First-principles data

At the DFT-r2SCAN level, Li impurity in WN (tungsten mononitride) (#221) (element-rich limits at μi = μi(pure element) or where a vacancy formation energy reaches zero, other compounds neglected) (remark: not checked against measurements) shows a Q_int (equilibrium, W-rich, from the most stable site) of 7.10 eV and a Q_int (equilibrium, N-rich, from the most stable site) of 7.10 eV.
According to r2SCAN-D4//ωB97X-D3(BJ), the gas-phase dissociative electron attachment e⁻ + ZnEt(SiMe3) → ZnEt + SiMe3⁻ (remark: not checked against measurements) has a thermodynamic threshold energy at 0 K of 1.95 eV.
At the DFT-PBEsol level, the step along [1-11] on the (110) surface of MoSi2 (C11b structure, unreconstructed, one layer high, from the vicinal (3 2 -1) surface with terraces 9.8 Å wide, lowest-energy edge termination in PBEsol at midway chemical potentials, whose least coordinated atom is Si with 5 neighbours, stoichiometric, for the Si atom with 5 neighbours within 3.13 Å) shows an atomic shift from the bulk-truncated position perpendicular to the vicinal plane (positive toward the vacuum) of -0.09 Å and a mean signed deviation of bond lengths from their bulk values of -2.8 %.
According to ωB97X-D3(BJ), gaseous GaMeF2⁺ (doublet, cation of: difluoro(methyl)gallium) has a d(Ga–C) of 2.243 Å, a distance between the central Ga atom and a coordinating F atom of 1.694 Å, an angle C-Ga-F of 105 degrees and a F–Ga–F interatomic angle of 151 degrees.
At the DFT-r2SCAN level, absorbed moisture (a single H2O, molecular or as two -OH groups) in amorphous indium-gallium-zinc oxide with a metal atom ratio of 1:3:2 (at a site beside a void where it rests at charge 0 as two hydroxyls, with O bonded to Ga at 1.89 Å, Zn at 2.00 Å, Zn at 2.28 Å, and O bonded to Ga at 1.94 Å, Zn at 1.99 Å, Fermi level at the conduction band minimum, against water vapour) (remark: a learned potential made the glass; not checked against measurements, and a related check on crystals missed; without dispersion; one site in one model) shows a charged-state formation energy (q = 0) of -1.46 eV.
At the LAK on r2SCAN geometries level, an In atom (bonded to 6 O; to 5 O without the defect; 3.97 Å from the defect) at an O vacancy (charge +2; the missing O was bonded to 2 In and 2 Zn; nearest metals Zn at 2.2 Å, In at 2.4 Å, In at 2.5 Å, Zn at 2.7 Å and Ga at 3.4 Å) in amorphous In-Ga-Zn oxide (In:Ga:Zn = 3:1:1) (remark: such values missed their lab check, which had only other elements; a learned potential made the glass) shows a ¹¹⁵In NMR quadrupolar coupling parameter C_Q of -252 MHz.
At the optB88-vdW//rev-vdW-DF2 level, N(CH3)3* → CH3N(CH2)CH3* + H* on Rh(111) (remark: not checked against measurements) shows a ΔE of reaction with adsorbates at infinite separation of -0.07 eV.
According to HSE06 on r2SCAN geometries, an O atom (bonded to 2 In and 1 Ga; to 2 In, 1 Ga and 1 Zn without the defect; 3.62 Å from the defect) at interstitial H (charge -1; as a hydroxyl; nearest metals Zn at 2.5 Å, Ga at 2.8 Å, In at 2.9 Å, Zn at 3.0 Å and Ga at 3.1 Å) in melt-quenched amorphous InGaZnO4 (quench rate 270 K/ps) (remark: such values missed their lab check; a learned potential made the glass; metals trap two of the electrons, and in HSE06 such forms are almost never as stable as charge +1; includes a lasting rearrangement of the glass) has a C_Q(¹⁷O) of -2.13 MHz.